Computed values

r2SCAN meta-GGA predicts that monoclinic Nb2Ba2O7 in C2/m (+1.5% [010] uniaxial strain) has an a of 7.967 angstrom, a unit-cell parameter b of 10.66 angstrom, a lattice parameter c of 5.426 angstrom, a D_calc of 4.219 g cm⁻³, a mean distance to the closest neighbouring atom of 1.993 angstrom and a min. O–1NN distance of 1.828 angstrom.

PBEsol+DMFT predicts that orthorhombic Sn3Co6V2Ti in Immm (under an applied pressure of 8 GPa) has a calculated energy band gap of 0.00 eV.